{"formula": "SnTe (tin monotelluride)", "sg": "F-43m", "xc": "WC", "remark": "doubtful: it includes the strain energy of another functional's geometry", "total energy with respect to the NiAs structure type [meV per atom]": 302.0}